When polar orthorhombic (Pca21) ZrO2 with Mg on 3.12% of the cation sites and Nb on 6.25% of the cation sites (zero pressure, single Zr29Nb2MgO64 SQS realization, lowest switching path found with all atoms free to move independently, 32 f.u.) is calculated with r²SCAN (remark: not checked against measurements), the transition-state energy for polarization switching, relative to the initial polar state is 29.3 meV per formula unit.

When polar orthorhombic (Pca21) HfO2 with Ca on 3.12% of the cation sites and Ta on 6.25% of the cation sites (zero pressure, single Hf29Ta2CaO64 SQS realization, lowest switching path found with all atoms free to move independently, 32 f.u.) is calculated with LDA (remark: not checked against measurements), the transition-state energy for polarization switching, relative to the initial polar state is 55.9 meV per formula unit.

When polar orthorhombic (Pca21) ZrO2 with Mg on 3.12% of the cation sites, compensating vacancies on 1.56% of the O sites and uncompensated vacancies on 3.12% of the O sites (stress-free, one quasi-random Zr31MgO61 cell, uniform polarization reversal through the tetragonal structure) is calculated with LDA (remark: not checked against measurements), the transition-state energy for polarization switching, relative to the initial polar state is 40.4 meV per formula unit, the energy offset of the reversed-polarization state from the starting state, without dopant migration is 19.3 meV per formula unit and the Psp (half the switching charge along c) is 52.2 μC cm⁻².

We ran r²SCAN on Sr-substituted polar orthorhombic HfO2 with Sr on 3.12% of cation sites and 1.56% of the O sites vacant to compensate it (biaxially strained (+2%) (001) film, single Hf31SrO63 SQS, coherent polarization reversal, O-crossing path through Pbcm (cation planes traversed)) (remark: not checked against measurements) and found that its transition-state energy for polarization switching, relative to the initial polar state is 183.4 meV per formula unit, its energy offset of the reversed-polarization state from the starting state, without dopant migration is 0.0 meV per formula unit and its Psp (half the switching charge along c) is 71.2 μC cm⁻².

When Y-doped wurtzite AlN with Y on 33.3% of cation sites ((0001)-oriented film at +3% biaxial strain, single Al32Y16N48 special quasirandom structure, lowest unconstrained polarization-switching path found for 48 formula units) is calculated with LDA (remark: not checked against measurements), the transition-state energy for polarization switching, relative to the initial polar state is 30.9 meV per formula unit.

We ran LDA on polar orthorhombic (Pca21) ZrO2 with Ga on 3.12% of the cation sites and V on 3.12% of the cation sites (zero pressure, single Zr30GaVO64 SQS realization, lowest switching path found with all atoms free to move independently, 32 f.u.) (remark: not checked against measurements) and found that its transition-state energy for polarization switching, relative to the initial polar state is 8.8 meV per formula unit.

When polar orthorhombic (Pca21) Hf0.5Zr0.5O2 with Al on 3.12% of the cation sites and P on 3.12% of the cation sites (zero stress, single Hf15Zr15AlPO64 SQS, homogeneous polarization switching via the tetragonal phase) is calculated with r²SCAN+rVV10 (remark: not checked against measurements; the tetragonal structure is distorted), the transition-state energy for polarization switching, relative to the initial polar state is 49.8 meV per formula unit, the energy offset of the reversed-polarization state from the starting state, without dopant migration is 15.9 meV per formula unit and the Psp (half the switching charge along c) is 44.7 μC cm⁻².

We ran HSE06 on r²SCAN+rVV10 geometries on polar orthorhombic (Pca21) ZrO2 with Sc on 6.25% of the cation sites and V on 6.25% of the cation sites (zero stress, single Zr28Sc2V2O64 SQS, homogeneous polarization switching via the tetragonal phase) (remark: not checked against measurements; the path passes a structure below both polar states) and found that its transition-state energy for polarization switching, relative to the initial polar state is 10.6 meV per formula unit.

When wz-AlN:In,Gd with 4.17% In and 4.17% Gd as percentages of all cation sites (zero pressure, single Al44In2Gd2N48 SQS realization, lowest switching path found with all atoms free to move independently, 48 f.u.) is calculated with PBEsol (remark: not checked against measurements), the transition-state energy for polarization switching, relative to the initial polar state is 80.7 meV per formula unit.

When ferroelectric orthorhombic ZrO2 (space group Pca21) with 1.56% of the anion sites occupied by N and 1.56% by H (stress-free Zr32O62NH supercell, uniform polarization switching through the Pbcm phase, oxygen passing through the cation planes) is calculated with r²SCAN (remark: not checked against measurements), the transition-state energy for polarization switching, relative to the initial polar state is 140.3 meV per formula unit, the energy offset of the reversed-polarization state from the starting state, without dopant migration is 4.4 meV per formula unit and the Psp (half the switching charge along c) is 67.4 μC cm⁻².

When wurtzite AlN with Ca on 8.33% of the cation sites and Hf on 8.33% of the cation sites ((0001) film at +1% biaxial strain, one quasi-random Al40Ca4Hf4N48 cell, lowest unconstrained path found for polarization reversal in 48 formula units) is calculated with r²SCAN (remark: not checked against measurements), the transition-state energy for polarization switching, relative to the initial polar state is 66.1 meV per formula unit.

We ran r²SCAN on polar orthorhombic (Pca21) Hf0.5Zr0.5O2 with Sr on 3.12% of the cation sites and compensating vacancies on 1.56% of the O sites ((001) film at -3% biaxial strain, one quasi-random Zr16Hf15SrO63 cell, uniform polarization reversal through the tetragonal structure) (remark: not checked against measurements) and found that its transition-state energy for polarization switching, relative to the initial polar state is 59.0 meV per formula unit, its energy offset of the reversed-polarization state from the starting state, without dopant migration is 37.8 meV per formula unit and its Psp (half the switching charge along c) is 55.0 μC cm⁻².